DFT results

r2SCAN+rVV10 with dielectric-dependent hybrid r2SCAN band edges run on tetragonal ZnGeAs2(110) covered by cubic SiGe(110) (remark: not checked against measurements) finished: valence band offset (SiGe relative to ZnGeAs2) = 0.17 eV, conduction band offset (SiGe relative to ZnGeAs2) = 0.21 eV